Q: What does LAK give for wurtzite AlSb?
A: The compression modulus is 52 GPa.
In experiments on AlSb (F-43m), the bulk modulus is 59.4 GPa (300 K).

Q: What does PET-OMAD-S (machine-learned potential) give for Ga3Al2Sb4As in R3m, no. 160?
A: The compression modulus is 51 GPa.

Task: estimate the MACE-MPA-0 (machine-learned potential) result for InSc5N6 in P-6m2, no. 187.
Answer: compression modulus 157 GPa

Task: estimate the PET-OMat-S+D3(BJ) (machine-learned potential) result for Al4As3P in P-43m, no. 215.
Answer: compression modulus 76 GPa

Q: What does GGA-PBEsol give for Cs5Cl3Br2 in Cmmm, no. 65?
A: The compression modulus is 17 GPa.

Task: estimate the PET-OMat-S (machine-learned potential) result for CoPt3GeSi3 in Pm.
Answer: compression modulus 171 GPa

Task: estimate the optB88-vdW result for WMoS4 in P-6m2, no. 187.
Answer: compression modulus 58 GPa

Task: estimate the vdW-DF-cx result for PbSn2SSe2 in P3m1, no. 156.
Answer: compression modulus 56 GPa

Q: What does PET-MAD-S 1.6 (machine-learned potential) give for Li2ClF in P4/mmm, no. 123?
A: The compression modulus is 43 GPa.

Task: estimate the GGA-PBEsol result for MnRh in Pm-3m.
Answer: compression modulus 206 GPa

Task: estimate the PET-OMat-S (machine-learned potential) result for ZrTaCSi in R3m, no. 160.
Answer: compression modulus 166 GPa

Task: estimate the MACE-MPA-0 (machine-learned potential) result for In3P2As in P3m1, no. 156.
Answer: compression modulus 63 GPa